Within r2SCAN, orthorhombic Ge2SiSr2 (Immm, #71) is found to have a volume of 28.4 Å³/atom.